Calculated properties

- gaseous CH2=C=CH2, name: allene: binary-encounter-Bethe (BEB) theory on G0W0 levels//ωB97X-D3(BJ) (remark: not checked against measurements) electron energy at the ionization cross section maximum 72 eV
- gaseous TeMePh, name: methyl(phenyl)tellurium: binary-encounter-Bethe (BEB) theory on Hartree-Fock orbitals with an ωB97M-V threshold (remark: not checked against measurements) electron energy at the ionization cross section maximum 67 eV
- gaseous AsCl2(NHMe), name: dichloro(methylamino)arsine: binary-encounter-Bethe (BEB) theory on G0W0 levels//ωB97X-D3(BJ) (remark: not checked against measurements) electron energy at the ionization cross section maximum 68 eV
- gaseous MgCl(NEtMe), name: chloro(ethylmethylamido)magnesium: binary-encounter-Bethe (BEB) theory on Hartree-Fock orbitals with an ωB97M-V threshold (remark: not checked against measurements) electron energy at the ionization cross section maximum 70 eV
- gaseous CBr2, name: dibromomethylene: binary-encounter-Bethe (BEB) theory on G0W0 levels//ωB97X-D3(BJ) (remark: not checked against measurements) electron energy at the ionization cross section maximum 64 eV
- gaseous B(OiPr)3, name: triisopropoxyborane: binary-encounter-Bethe (BEB) theory on G0W0 levels//ωB97X-D3(BJ) (remark: not checked against measurements) electron energy at the ionization cross section maximum 78 eV
- gaseous SiBr3I, name: tribromoiodosilane: binary-encounter-Bethe (BEB) theory on G0W0 levels//ωB97X-D3(BJ) (remark: not checked against measurements) electron energy at the ionization cross section maximum 59 eV
- gaseous GeCl2(thf), name: dichloro(tetrahydrofuran)germanium: binary-encounter-Bethe (BEB) theory on G0W0 levels//ωB97X-D3(BJ) (remark: not checked against measurements) electron energy at the ionization cross section maximum 70 eV
- gaseous [AlH3]2, name: aluminium trihydride dimer: binary-encounter-Bethe (BEB) theory on G0W0 levels//ωB97X-D3(BJ) (remark: not checked against measurements) electron energy at the ionization cross section maximum 56 eV
- gaseous AsCl2(NCO), name: dichloro(isocyanato)arsine: binary-encounter-Bethe (BEB) theory on G0W0 levels//ωB97X-D3(BJ) (remark: not checked against measurements) electron energy at the ionization cross section maximum 75 eV
- gaseous B(SiH3), name: (silyl)boron: binary-encounter-Bethe (BEB) theory on G0W0 levels//ωB97X-D3(BJ) (remark: not checked against measurements; a structure keeps a stray imaginary mode) electron energy at the ionization cross section maximum 56 eV
- gaseous SeHMe, name: hydrido(methyl)selenium: binary-encounter-Bethe (BEB) theory on G0W0 levels//ωB97X-D3(BJ) (remark: not checked against measurements) electron energy at the ionization cross section maximum 62 eV
- gaseous BMe2(OtBu), name: (tert-butoxy)dimethylborane: binary-encounter-Bethe (BEB) theory on G0W0 levels//ωB97X-D3(BJ) (remark: not checked against measurements) electron energy at the ionization cross section maximum 75 eV
- gaseous InH2(OSiMe3), name: dihydrido(trimethylsiloxo)indium: binary-encounter-Bethe (BEB) theory on G0W0 levels//ωB97X-D3(BJ) (remark: not checked against measurements) electron energy at the ionization cross section maximum 74 eV
- gaseous Hdmae, name: 2-dimethylaminoethanol: binary-encounter-Bethe (BEB) theory on G0W0 levels//ωB97X-D3(BJ) (remark: not checked against measurements) electron energy at the ionization cross section maximum 78 eV
- gaseous SnMe3(OSiMe3), name: trimethyl(trimethylsiloxo)tin: binary-encounter-Bethe (BEB) theory on G0W0 levels//ωB97X-D3(BJ) (remark: not checked against measurements) electron energy at the ionization cross section maximum 70 eV
- gaseous iPrCp, name: isopropylcyclopentadienyl radical: binary-encounter-Bethe (BEB) theory on G0W0 levels//ωB97X-D3(BJ) (remark: not checked against measurements) electron energy at the ionization cross section maximum 72 eV
- gaseous SbMe2(OSiMe3), name: dimethyl(trimethylsiloxo)antimony: binary-encounter-Bethe (BEB) theory on G0W0 levels//ωB97X-D3(BJ) (remark: not checked against measurements) electron energy at the ionization cross section maximum 69 eV
- gaseous SnMe2F2, name: difluorodimethyltin: binary-encounter-Bethe (BEB) theory on G0W0 levels//ωB97X-D3(BJ) (remark: not checked against measurements) electron energy at the ionization cross section maximum 84 eV
- gaseous GeCl2(OH)2, name: dichlorodihydroxygermane: binary-encounter-Bethe (BEB) theory on G0W0 levels//ωB97X-D3(BJ) (remark: not checked against measurements) electron energy at the ionization cross section maximum 78 eV
- gaseous SeOBr2, name: dibromooxoselenium: binary-encounter-Bethe (BEB) theory on G0W0 levels//ωB97X-D3(BJ) (remark: not checked against measurements) electron energy at the ionization cross section maximum 68 eV
- gaseous As(CF3), name: (trifluoromethyl)arsenic: binary-encounter-Bethe (BEB) theory on G0W0 levels//ωB97X-D3(BJ) (remark: not checked against measurements) electron energy at the ionization cross section maximum 92 eV
- gaseous Al(iBu)2, name: diisobutylaluminium: binary-encounter-Bethe (BEB) theory on G0W0 levels//ωB97X-D3(BJ) (remark: not checked against measurements) electron energy at the ionization cross section maximum 68 eV
- gaseous BiO, name: bismuth monoxide: binary-encounter-Bethe (BEB) theory on G0W0 levels//ωB97X-D3(BJ) (remark: not checked against measurements) electron energy at the ionization cross section maximum 64 eV
- gaseous InCl3(PMe3), name: trichloro(trimethylphosphine)indium: binary-encounter-Bethe (BEB) theory on G0W0 levels//ωB97X-D3(BJ) (remark: not checked against measurements) electron energy at the ionization cross section maximum 70 eV
- gaseous SiF4(py), name: tetrafluoro(pyridine)silicon: binary-encounter-Bethe (BEB) theory on G0W0 levels//ωB97X-D3(BJ) (remark: not checked against measurements) electron energy at the ionization cross section maximum 93 eV
- gaseous CH3CF3, name: 1,1,1-trifluoroethane: binary-encounter-Bethe (BEB) theory on G0W0 levels//ωB97X-D3(BJ) (remark: not checked against measurements) electron energy at the ionization cross section maximum 108 eV
- gaseous InMe2Br, name: bromodimethylindium: binary-encounter-Bethe (BEB) theory on G0W0 levels//ωB97X-D3(BJ) (remark: not checked against measurements) electron energy at the ionization cross section maximum 68 eV
- gaseous TeO(OH)2, name: dihydroxooxotellurium: binary-encounter-Bethe (BEB) theory on G0W0 levels//ωB97X-D3(BJ) (remark: not checked against measurements) electron energy at the ionization cross section maximum 84 eV
- gaseous BrO2, name: bromine dioxide: binary-encounter-Bethe (BEB) theory on G0W0 levels//ωB97X-D3(BJ) (remark: not checked against measurements) electron energy at the ionization cross section maximum 87 eV